## AgSnGaF6 in #143
r2SCAN meta-GGA results
calculated band gap: 4.15 eV

## mercurous sulfate in #13, -0.8% uniaxial strain along [010]
HSE06@PBE results
calculated band gap: 3.02 eV